Calculated properties

GGA-PBE predicts that ZrNbGe$_2$Si$_2$ in C2 has a formation energy from the elements of -0.5 eV/atom. PET-OMat-S (machine-learned potential) predicts that GeSi$_5$C$_6$ in P3m1 has a formation energy from the elements of -0.1 eV/atom. MACE-MPA-0 (machine-learned potential) gives Mg$_4$S$_3$Te in P3m1 a formation energy from the elements of -1.3 eV/atom. SevenNet-l3i5 (machine-learned potential) predicts that Mn2FeCo in P4/mmm (remark: doubtful: it relaxed to a cell whose proportions differ from the given one's by over 8%) has a formation energy from the elements of 0.0 eV/atom. revPBE gives Si$_2$Ni in Fm$\bar{3}$m a formation energy from the elements of -0.3 eV/atom. Experiment gives it a formation enthalpy of -94.2 kJ/mol (298 K). GGA-PBE predicts that Pt5InP in P4/mmm has a formation energy from the elements of -0.4 eV/atom. PET-OMAD-S (machine-learned potential) predicts that Pb$_5$SnS$_4$Se$_2$ in C2/m has a formation energy from the elements of -0.5 eV/atom. GGA-PBE gives Pb4Se3Te in Imm2 (remark: doubtful: it includes the strain energy of another functional's geometry) a formation energy from the elements of -0.4 eV/atom.